Calculated properties

Cd3TeSe2 (space group Cc, #9), (22-1) surface; r2SCAN+rVV10; surface energy: 0.5 J/m²